DFT (PBEsol) predicts that CaScGa (P4/nmm) has a softest optical mode frequency at q = 0 (negative if unstable) of 105.1 cm⁻¹.